{"formula": "ScRu2RhC", "sg": "P4/mmm", "xc": "r2SCAN", "unscreened plasma energy of free electrons [eV]": 4.27, "least unscreened plasma energy over polarisations [eV]": 3.62, "lowest plasmon [eV]": 11.82, "sunlight absorbed by an opaque piece [%]": 48, "daylight through a 10 nm film [%]": 19, "width of hyperbolic range [eV]": 0.00}